{"compound": "ordered Mg₀.₅Cd₀.₅TiO₃", "space_group": "R3", "system": "substitutional tantalum on the titanium site (Ta_Ti) (site 1 of 2), 1 in 8", "method": "GGA-PBE", "remark": "doubtful: it includes the strain energy of another functional's geometry", "substitutional energy [eV]": 1.49}
{"compound": "WTe₂", "system": "substitutional indium on the tungsten site (In_W) in a sheet, 1 in 12", "method": "PET-OMat-S (machine-learned potential)", "substitutional energy [eV]": 1.95}